- free-standing (001) slab of monoclinic (P21/c) ZrO$_{2}$ with 6 cation layers, double-sided H$_{2}$O adsorption, 3 per side per 27 Å² cell: PBEsol on r2SCAN+rVV10 geometries (remark: not checked against measurements; sensitive to the arrangement of H) absolute electrostatic potential energy difference between the vacuum regions on either side of the slab 0.00 eV
- a free-standing (0001) film of 4 cation layers cut from hexagonal (P-3m1) La2O3, indexed on a 3.9 × 3.9 × 6.1 Å cell, 2×2 cell, with 3 × (O replaced by NH) on each face per 53 Å² cell: HSE06 on r2SCAN+rVV10 geometries (remark: not checked against measurements; sensitive to the arrangement of H) absolute electrostatic potential energy difference between the vacuum regions on either side of the slab 0.00 eV, change in ionization potential relative to the bare film (from the bulk VBM, averaged over both surfaces) -0.18 eV